Computed values

We ran r2SCAN+U on CdNi12O16H10F4 [C2/m] (remark: the magnetic order is undecided) and found that its maximum local moment m_max is 1.70 μB, its magnetisation μ_0M is 0.24 T and its energy by which FM order is favored over the best competing order is -51 meV per magnetic atom.
When Mn9Co4O26 [C2/c] is calculated with r2SCAN+U+rVV10, the maximum local moment m_max is 2.68 μB, the magnetisation μ_0M is 0.75 T and the energy by which FM order is favored over the best competing order is -2 meV per magnetic atom.
We ran r2SCAN on Ga2FeNb [Pbam] and found that its maximum local moment m_max is 2.52 μB, its magnetisation μ_0M is 0.00 T, its Fermi-level spin polarization magnitude is 0.00 % and its energy by which FM order is favored over the best competing order is -5.5 meV per magnetic atom.
When Y5Rh2Te2 [Cmce] is calculated with r2SCAN+rVV10 (remark: the magnetic order is undecided), the maximum local moment m_max is 0.07 μB, the magnetisation μ_0M is 0.05 T and the Fermi-level spin polarization magnitude is 18 %.